DFT results

compound, symmetry, observed, method, remark, computed energy band gap [eV]
Ba3ZnO4, Pmm2, -, DFT-HSE06, -, 2.30
BaPdSe, Cmcm, -, r2SCANh, -, 0.94
Zr3TeO8, P21/c, -, G0W0 with spin-orbit coupling, -, 4.63
BaGeSi3O9, P-6c2, -, DFT-HSE06, -, 6.00
Cs2Li4Se2S, I4/mmm, -, DFT-HSE06, -, 3.43
Rh4Ti3Te4, I-42m, -, DFT-HSE06, -, 1.18
PrTiO3, Pnma, -, DFT-HSE06, 4f levels left out, 1.85
Sr7Ag24CuF48, Cmm2, -, DFT-HSE06, -, 0.21
BaSr4O5, C2/m, -, DFT-HSE06, -, 4.39
Pd8GeS, P-4, -, r2SCAN+rVV10, -, 0.00
CaTa2O6, Amm2, CaTa2O6 (phase not stated): band gap = 4.0 eV, DFT-r2SCAN, -, 2.61
PbAl2O4, Cmcm, -, DD-RSH-CAM with spin-orbit coupling, -, 5.39
Mg11Hg4SnTe16, P-4m2, -, HSEsol, -, 0.48
RaThO3, Pm-3m, -, DFT-HSE06, -, 4.37
Rb3Nb8O12, I4/mmm, -, DFT-PBEsol, -, 0.00
BaAl2Ge2, P-3m1, -, DFT-r2SCAN, -, 0.00